First-principles data

PBEsol on HSE06 geometries gives the Hf-O pair (Hf(Ga)–O(i)) in β-gallia (charge 0, spin 1/2, on the Ga site with 6 O at a mean 2.00 Å, about C1 symmetry, nucleus: Ga with 6 O at 1.86 to 2.19 Å, 3.34 Å from the atom with the most spin) (remark: this charge is never the stable one; the isotropic part lacks core polarization) an isotropic ⁶⁹Ga hyperfine coupling a of -29.8 MHz and an axial ⁶⁹Ga hyperfine coupling b (A∥ = a + 2b) of 1.07 MHz.

r2SCAN on HSE06 geometries predicts that interstitial Pt in wurtzite GaN (P63mc) (charge +1, spin 1/2, about C1 symmetry, nucleus: Ga with 4 N at 1.90 to 1.95 Å, 3.6 Å from the atom with the most spin) (remark: the isotropic part lacks core polarization; in a test radical the isotropic part was over 25% off the all-electron value) has an isotropic ⁶⁹Ga hyperfine coupling a of -32.2 MHz and an axial ⁶⁹Ga hyperfine coupling b (A∥ = a + 2b) of 1.43 MHz.

PBEsol on HSE06 geometries predicts that Cr incorporated on the Ga sublattice (Cr(Ga)) in gallium(III) arsenide (GaAs) (charge -1, spin 2, about Cs symmetry, nucleus: Ga with 4 As at 2.43 to 2.47 Å, 3.99 Å from the atom with the most spin, mean of 2 alike) (remark: the isotropic part lacks core polarization) has an isotropic ⁶⁹Ga hyperfine coupling a of 46.4 MHz and an axial ⁶⁹Ga hyperfine coupling b (A∥ = a + 2b) of 0.53 MHz.

HSE06 predicts that the Ga-H pair (Ga(Al)–H(i)) in theta-aluminium oxide (charge 0, spin 1/2, on the Al site with 4 O at a mean 1.77 Å, about C1 symmetry, nucleus: Ga with 4 O at 1.83 to 1.89 Å and 1 H at 1.97 Å, part of the defect, 1.97 Å from the atom with the most spin) (remark: this charge is never the stable one; the isotropic part lacks core polarization) has an isotropic ⁶⁹Ga hyperfine coupling a of 27.2 MHz and an axial ⁶⁹Ga hyperfine coupling b (A∥ = a + 2b) of 20.4 MHz.